First-principles data

formula; space group; functional; remark; energy of mixing from Na3VTe4 and Na3TaTe4 in the I-43m structure [meV/atom]
Na₉Ta₂VTe₁₂; P3m1, No. 156; r2SCAN+D3(BJ)-ATM; doubtful: the cell and its end members may not have kept one structure; 0.941
Na₉TaV₂Te₁₂; P3m1, No. 156; LDA; doubtful: it includes the strain energy of another functional's geometry; 1.085